First-principles data

crystal, case, method, remark, "In 1s binding energy shift in the initial-state approximation, relative to the In mean in the pristine film [eV]", defect-induced initial-state shift in the In 1s binding energy of the same atom [eV]
low-density non-crystalline InGaZnO₄ (mass density 4.75 g/cm³), "In atom (bonded to 5 O; 3.81 Å from the defect) at an O vacancy holding one H (charge -1; as H on metal; the missing O was bonded to 3 In; nearest metals In at 1.6 Å, In at 1.9 Å, In at 2.1 Å, Zn at 3.0 Å and Zn at 3.3 Å)", r²SCAN, "not checked against measurements; a learned potential made the glass; it may ionize in a larger cell; metals trap two of the electrons, and in HSE06 such forms are almost never as stable as charge +1; without the cell's charged background, about 0.2 eV higher per unit of positive charge; with the core hole its sign may differ", -0.12, -0.04